r2SCAN+rVV10 run on Ti-substituted Pca2₁ ZrO₂, 6.25% of cation sites, coherently strained (001) film, +1% biaxial, disorder represented by one Zr₃₀Ti₂O₆₄ quasirandom cell, single ferroelectric domain, 1-axis long, 3-axis parallel to the fluorite-referenced polarization (remark: not checked against measurements) finished: piezoelectric constant d33,f of a clamped film (along its normal) = -6.46 pm/V
r²SCAN run on wurtzite ZnO with Li on 25% of the cation sites and Sc on 25% of the cation sites, stress-free, one quasi-random Zn24Li12Sc12O48 cell, single domain (remark: the same calculation in r2SCAN+rVV10 missed its lab check) finished: piezoelectric constant d33,f of a clamped film (along c) = 27.28 pm/V
PBEsol run on wurtzite AlN with Lu on 16.7% of the cation sites, (0001) film at +2% biaxial strain, one quasi-random Al40Lu8N48 cell, single domain (remark: the same calculation in r2SCAN+rVV10 missed its lab check) finished: piezoelectric constant d33,f of a clamped film (along its normal) = 11.11 pm/V
r²SCAN run on polar orthorhombic (Pca21) HfO2 with In on 6.25% of the cation sites and compensating vacancies on 1.56% of the O sites, (111) film at 0% biaxial strain, one quasi-random Hf30In2O63 cell, single domain, axis 1 the long one and 3 along the polarization as counted from fluorite (remark: not checked against measurements) finished: piezoelectric constant d33,f of a clamped film (along its normal) = -1.90 pm/V
LDA run on wurtzite AlN doped with 16.7% Gd on the cation sites, (0001) film, -1% biaxial strain, one Al₄₀Gd₈N₄₈ SQS, single-domain (remark: the same calculation in r2SCAN+rVV10 missed its lab check) finished: piezoelectric constant d33,f of a clamped film (along its normal) = 5.02 pm/V
LDA run on polar orthorhombic (Pca21) ZrO₂, monodomain (001) film at a biaxial strain of +1%, Voigt axes set with 1 on the long axis and 3 on the polarization vector counted from the fluorite structure (remark: not checked against measurements) finished: piezoelectric constant d33,f of a clamped film (along its normal) = -5.80 pm/V
r2SCAN+rVV10 run on wurtzite AlN doped with 33.3% Gd on the cation sites, (0001) film, 0% biaxial strain, one Al₃₂Gd₁₆N₄₈ SQS, single-domain (remark: this method missed its lab check) finished: piezoelectric constant d33,f of a clamped film (along its normal) = 7.60 pm/V
PBEsol run on gadolinium-doped HfO₂ in the polar Pca2_1 phase, Gd on 12.5% of cation sites with compensating V_O on 3.12% of O sites, coherently strained (111) film, -2% biaxial, disorder represented by one Hf₂₈Gd₄O₆₂ quasirandom cell, single ferroelectric domain, 1-axis long, 3-axis parallel to the fluorite-referenced polarization (remark: not checked against measurements) finished: piezoelectric constant d33,f of a clamped film (along its normal) = -2.40 pm/V
r²SCAN run on polar orthorhombic (Pca21) HfO2 with Ti on 6.25% of the cation sites, (111) film at +1% biaxial strain, one quasi-random Hf30Ti2O64 cell, single domain, axis 1 the long one and 3 along the polarization as counted from fluorite (remark: not checked against measurements) finished: piezoelectric constant d33,f of a clamped film (along its normal) = -2.12 pm/V
r2SCAN+rVV10 run on wurtzite Al0.75Sc0.25N with Ga on 16.7% of the cation sites, (0001) film at +2% biaxial strain, one quasi-random Al28Sc12Ga8N48 cell, single domain (remark: this method missed its lab check) finished: piezoelectric constant d33,f of a clamped film (along its normal) = 12.11 pm/V
r²SCAN run on polar orthorhombic (Pca21) HfO2 with Y on 6.25% of the cation sites and compensating vacancies on 1.56% of the O sites, (001) film at -2% biaxial strain, one quasi-random Hf30Y2O63 cell, single domain, axis 1 the long one and 3 along the polarization as counted from fluorite (remark: not checked against measurements) finished: piezoelectric constant d33,f of a clamped film (along its normal) = -1.56 pm/V
LDA run on wurtzite AlN doped with Si (6.25% of cation sites), charge-compensated by cation vacancies (2.08% of cation sites), (0001) film, +1% biaxial strain, one Al₄₄Si₃N₄₈ SQS, single-domain (remark: the same calculation in r2SCAN+rVV10 missed its lab check) finished: piezoelectric constant d33,f of a clamped film (along its normal) = 5.67 pm/V
r²SCAN run on wurtzite GaN co-doped with Zn (8.33% of cation sites) and Zr (8.33% of cation sites), (0001) film, -2% biaxial strain, one Ga₄₀Zn₄Zr₄N₄₈ SQS, single-domain (remark: the same calculation in r2SCAN+rVV10 missed its lab check) finished: piezoelectric constant d33,f of a clamped film (along its normal) = 2.10 pm/V
LDA run on aluminum-doped ZrO₂ in the polar Pca2_1 phase, Al on 6.25% of cation sites with compensating V_O on 1.56% of O sites, coherently strained (001) film, 0% biaxial, disorder represented by one Zr₃₀Al₂O₆₃ quasirandom cell, single ferroelectric domain, 1-axis long, 3-axis parallel to the fluorite-referenced polarization (remark: not checked against measurements) finished: piezoelectric constant d33,f of a clamped film (along its normal) = -4.15 pm/V
r²SCAN run on wurtzite GaN with Ca on 8.33% of the cation sites and Si on 8.33% of the cation sites, (0001) film at -2% biaxial strain, one quasi-random Ga40Ca4Si4N48 cell, single domain (remark: the same calculation in r2SCAN+rVV10 missed its lab check) finished: piezoelectric constant d33,f of a clamped film (along its normal) = 1.09 pm/V
LDA run on lanthanum-doped Hf₀.₅Zr₀.₅O₂ in the polar Pca2_1 phase, La on 6.25% of cation sites with compensating V_O on 1.56% of O sites, coherently strained (001) film, +2% biaxial, disorder represented by one Hf₁₅Zr₁₅La₂O₆₃ quasirandom cell, single ferroelectric domain, 1-axis long, 3-axis parallel to the fluorite-referenced polarization (remark: not checked against measurements) finished: piezoelectric constant d33,f of a clamped film (along its normal) = -6.57 pm/V
r2SCAN+rVV10 run on wurtzite AlN co-doped with Ca (8.33% of cation sites) and Si (8.33% of cation sites), (0001) film, +3% biaxial strain, one Al₄₀Ca₄Si₄N₄₈ SQS, single-domain (remark: this method missed its lab check) finished: piezoelectric constant d33,f of a clamped film (along its normal) = 8.08 pm/V